B2 Ti1 (#191), Ge hopping between interstitial positions by PBEsol on r²SCAN geometries (remark: not checked against measurements) -> migration energy in the (001) plane 3.65 eV, upper bound on the migration barrier for three-dimensional diffusion 3.85 eV, relative energy of the true interstitial configuration, referenced to the most stable configuration with the atom on a host site 2.91 eV, activation energy for migration as a true interstitial, with no stop on a host atom's site 0.74 eV
the reactant complex of the gas-phase silylation Cu(iPr-amd) + SiH2Cl2 → Cu(SiHCl2) + HiPr-amd, singlet; HiPr-amd: N,N'-diisopropylacetamidine, iPr-amd: N,N'-diisopropylacetamidinate by r²SCAN-D4//ωB97X-D3(BJ) (remark: not checked against measurements) -> enthalpy at 298 K with respect to the infinitely separated reactants -131.0 kJ mol⁻¹
θ-Al2O3, V_Al–Hf_Al pair, charge -1, spin 1/2, on the Al site with 4 O at a mean 1.77 Å and the Al site with 6 O at a mean 1.93 Å, about Cs symmetry, nucleus: Al with 4 O at 1.75 to 1.79 Å, 4.33 Å from the atom with the most spin, mean of 2 alike by hybrid DFT (HSE06) -> aluminum-27 nuclear quadrupole coupling eQV_zz/h 5.50 MHz, EFG asymmetry parameter η 0.80, spin density integrated over the atom's Voronoi cell 0.001 electrons
bare bixbyite In2O3(111), Cl atom (bonded to Hf; one of 3 alike) of intact adsorbed HfCl4, coverage 0.56 per nm² by PBEsol ΔSCF on r²SCAN+rVV10 geometries (remark: not checked against measurements; partly dissociated, with a bond stretched by over 18%; at best metastable, as a reacted form is lower) -> Cl 2p3/2 binding energy shift relative to Cl bonded to Hf in gas-phase HfCl4 -2.31 eV
F_O in a-Ga2O3, at an O site originally bonded to Ga at 1.82 Å, Ga at 1.91 Å, Ga at 1.95 Å by HSE06 (relaxed in HSE06) (remark: a learned potential made the glass; not checked against measurements; one site in one model) -> Fermi level, counted upwards from the conduction band minimum, at which the ion takes two electrons and parts into a neutral O vacancy and a distant ion (charge +1) 0.18 eV
H-covered GaN(0001)-(2×2) surface with N adatoms, reaction Zn(C2H5)2(g) + H* → ZnC2H5* + C2H6(g) (exchange with a surface group; the molecule's C atom bonds to the surface group's H atom, and the rest of the molecule stays on the surface) at a surface N adatom, 1.05 nm² cell by rev-vdW-DF2//r²SCAN+rVV10 (remark: not checked against measurements) -> ΔE_ads before reaction (negative if bound) -0.49 eV, reaction energy from separated reactants to separated products -0.87 eV, ΔE_rxn from the separated reactants to the adsorbed products, prior to desorption -1.11 eV, energy required to desorb the gaseous product 0.24 eV
short-circuited TiN(111)/Pca2_1-Hf0.5Zr0.5O2(001)/TiN(111) heterostructure with each electrode terminated by its N plane, 8 cation planes thick, ordered alloy, rock-salt TiN strained to fit the film, abrupt single-domain model, polarization counted from cubic fluorite, at the interface that the polarization points away from by r²SCAN+rVV10 (remark: not checked against measurements; an electrode reconstructed) -> interfacial Zr–Ti contact density (Zr in the film, Ti in the electrode) 6.3 per nm², shortest distance from a film zirconium atom to an electrode titanium atom 3.30 Å, average Zr(film)–Ti(electrode) contact distance 3.71 Å
surface reaction Ir(CH2CHCH2)2(ads) + H(ads) → Ir(CH2CHCH2)(ads) + CH3CHCH2(ads) on Ir(100) by harmonic transition-state theory on r²SCAN+rVV10//rev-vdW-DF2 (remark: the same calculation in rev-vdW-DF2 missed its lab check on barriers; only an estimate, as no saddle converged) -> log₁₀(k1/s⁻¹), forward step, per site with θ = 1 for each adsorbed reactant, T = 200 °C -1.5, log₁₀(k1/s⁻¹), forward step, per site with θ = 1 for each adsorbed reactant, T = 300 °C 1.1, log₁₀(k1/s⁻¹), forward step, per site with θ = 1 for each adsorbed reactant, T = 400 °C 2.9, common logarithm of the rate constant of the back reaction in s⁻¹ per site, at 300 °C and unit coverages 5.3
wurtzite-phase ZnO(0001) film with top and bottom RhAl(110) electrodes shorted together, 8 cation planes thick, CsCl-type RhAl strained to fit the film, abrupt single-domain model by r²SCAN+rVV10 (remark: not checked against measurements; the electrode is strained by up to 6.0%; carriers spilled into the film in r2SCAN+rVV10, so barriers and fields reflect a pinned band edge, not the interface) -> out-of-plane electric field in the film (negative when opposite to the polarization) 6.7 MV/cm
amorphous In-Zn-O with In:Zn = 1:2, Zn atom (bonded to 4 O; 3.14 Å from the defect) at an O vacancy with one H 2.4 Å away (charge -1; as H on metal; the missing O was bonded to 2 In and 2 Zn; the metals nearest to the vacant site are In at 1.8 Å, Zn at 2.2 Å, In at 2.4 Å, Zn at 2.4 Å and Zn at 3.5 Å) by LAK on r²SCAN geometries (remark: such values missed their lab check; a learned potential made the glass; it may ionize in a larger cell; metals trap two of the electrons, and in HSE06 such forms are almost never as stable as charge +1; the sign means little, as η is near 1) -> electric quadrupole interaction constant C_Q(⁶⁷Zn) -18.8 MHz
amorphous Ga-Zn-O with Ga:Zn = 5:1, O atom (bonded to 2 Ga and 1 Zn at 1.80 to 2.07 Å), defect-free, quenched sample 4 by LAK on r²SCAN geometries (remark: such values missed their lab check; a learned potential made the glass) -> ¹⁷O quadrupolar coupling constant C_Q -3.78 MHz
amorphous SiO2 with 4.1 OH per nm², reaction O-H* + O-SiMe(OMe)2* → (O)2SiMe(OMe)* + MeOH (later ligand exchange; following O-H* + SiMe(OMe)3 → O-SiMe(OMe)2* + MeOH; the grafted Si is bonded to one O of the surface), 1.45 nm² cell by r²SCAN+rVV10 (remark: one patch of a glass that a learned potential made) -> final-state Si–O bond length (new bond) 1.67 Å, final-state H–O bond length (new bond) 0.97 Å
the third transition state in the aqueous cleavage of the Ge-Ge bond of Ge(OH)-Ge at a corner of a ten-atom cage cut from germanium and capped with H, as on a (111) face (a cluster model of germanium) by HF2⁻, 3 further explicit waters, etchant at 1 mol/L, associative path; at this point: 2 H transfers by B3LYP-D4/C-PCM -> Ge(central)–Ge(leaving) bond length 3.921 Å, imaginary-mode frequency νi (magnitude) 675 cm⁻¹
bare (111) face of Cu2O, Si atom (in H8NSi3; bonded to 2 H and N, and to O of the surface) of reacted trisilylamine (split into H8NSi3 (on Cu and O) and H (on Cu)), coverage 0.81 per nm² by r²SCAN on r²SCAN+rVV10 geometries (remark: another termination may be more stable; the surface is metastable, as it has a lower form; other products may be lower) -> ground-state QTAIM charge of Si 2.89 e, Q_Bader of Si (final state, incl. core-hole charge) 2.44 e, gain in QTAIM electron population of the adsorbate due to the core hole (exaggerates the charge transfer) 0.36
gaseous MoH(CO)5, name: pentacarbonylhydridomolybdenum by binary-encounter-Bethe (BEB) theory on G0W0 levels//ωB97X-D3(BJ) (remark: not checked against measurements) -> total ionisation cross section σ_ion for 10 eV electrons 0.672 Å², total ionisation cross section σ_ion for 12 eV electrons 1.64 Å², total ionisation cross section σ_ion for 15 eV electrons 3.04 Å², total ionisation cross section σ_ion for 20 eV electrons 6.78 Å², total ionisation cross section σ_ion for 30 eV electrons 13.3 Å², total ionisation cross section σ_ion for 50 eV electrons 19.0 Å²
monoclinic HfO2(001) after amination, with bridge-bonded NH2 at 3.8 nm⁻² and bridge-bonded OH at 3.8 nm⁻², O atom (bonded to C, and to Hf of the surface; accepting an H bond from O) of intact adsorbed acetylacetone (enol), coverage 0.95 per nm² by HSE06 ΔSCF on r²SCAN+rVV10 geometries (remark: its lab check passed, but had no case like this; the surface is metastable, as it has a lower form; at best metastable, as a reacted form is lower) -> O 1s core ionization energy (relative to the vacuum level of the surface with no adsorbate, calibrated using one experimental peak) 536.85 eV, XPS chemical shift of O 1s from the substrate component 2.15 eV
amorphous Ga-Zn-O with Ga:Zn = 1:5, Zn atom (bonded to 4 O and 1 H; to 4 O without the defect; 1.77 Å from the defect) at an O vacancy holding two H (charge 0; as two H on metals; the missing O was bonded to 4 Zn; nearest metals Zn at 2.0 Å, Zn at 2.1 Å, Zn at 2.4 Å, Zn at 2.8 Å and Zn at 2.9 Å) by HSE06 on r²SCAN geometries (remark: such values missed their lab check; a learned potential made the glass; includes a lasting rearrangement of the glass) -> electric quadrupole interaction constant C_Q(⁶⁷Zn) 12.2 MHz
SiH3Cl/CoSi(100) adsorption system (Co/Si-terminated, precovered with 13.7 Si atoms nm⁻²), 1.17 nm² cell by rev-vdW-DF2 (remark: this method missed its lab check on clean surfaces) -> ΔE_ads (negative for stable adsorption) -0.36 eV
Ru(0001), with a quarter layer of O in hcp hollows (2×2), band of the antisymmetric Ru-O stretch of O bonded to four Ru (the higher in wavenumber of 2 such; one mode per cell) at the reacting site after the step RuCp2 → Ru(C5H5)* + C5H5*, 1.0 nm² cell by r²SCAN+rVV10 (remark: such values missed their lab check in r2SCAN+rVV10; the product may have lower forms) -> harmonic wavenumber 517 cm⁻¹, harmonic frequency ω of the deuterated analog (D for H) 503 cm⁻¹
monoclinic ZrO2 (#14), N_O–N_O pair, charge +2, at a 3-fold site of O, C1 symmetry, local vibrational mode: the only one, mainly a stretch of N-N by RPBE at r²SCAN's lattice (remark: its lab check passed, but had no case like this; the ground state's spin is unsure) -> harmonic wavenumber 1437 cm⁻¹
SnF4(001) slab, reaction Sn* + 4 F* + 4 NH3(g) → Sn vacancy + Sn(NH2)4(g) + 4 HF(g) at a top Sn atom (originally bonded to 6 F), 1.65 nm² cell by rev-vdW-DF2//r²SCAN+rVV10 (remark: r2SCAN+rVV10 missed its lab check on which materials etch) -> net reaction energy per atom removed 5.36 eV
oxygen interstitial close to the amorphous Al2O3/amorphous In3GaZn2O8 interface, 2.9 Å into the amorphous Al2O3 from interface 2, bonded to 2 Al + 1 In at charge +2, bonded to 2 Al + 1 Zn at charge -2 by hybrid DFT (HSE06) (remark: one site in one model; its depth differs with its charge) -> total spin magnetization in charge state -2 0.00 μ_B, d(O–Al), shortest bond of the O atom, q = -2 1.772 Å, IAO charge of the O atom, charge state -2 -1.01 e
zinc blende GaP (#216), Pd hopping between interstitial positions, path: the lowest for long-range travel, charge 0 by hybrid DFT (HSE06) (remark: not checked against measurements) -> diffusion energy barrier 0.40 eV, activation volume for migration (positive when the barrier increases with pressure) 2.7 Å³, rate of change of the diffusion barrier with equibiaxial tensile strain in the (001) plane, lowest value over orientations -19 meV/%, dE_m/dε for in-plane biaxial strain, (001) plane (ε > 0 in tension, max. over orientations) -13 meV/%, lowest (signed) strain coefficient of the migration energy among orientations, under uniaxial tension along [110] -21 meV/%, max. dE_m/dε over orientations (uniaxial stress ∥ [110], tensile ε > 0) 8 meV/%
SiC (P63mc), Mo on Si's site at the C core of the basal 90° Shockley partial, 4H polytype, Burgers vector 1/3⟨1-100⟩, line along ⟨11-20⟩, glide plane (0001), core structure: glide set, with the double-period reconstruction, one defect per 12.3 Å of line by DFT (r2SCAN) (remark: this method missed its lab check in Si; an electronic state is unsure) -> defect–dislocation interaction energy at defect charge q = 0, with attraction counted as positive 1.73 eV, defect–dislocation interaction energy at defect charge q = +1, with attraction counted as positive 1.25 eV